1. KYSiS₄ (#4): r2SCAN+U ΔSCF, scaled to measurement estimated energy of Eu²⁺'s lowest 4f-5d absorption 3.07 eV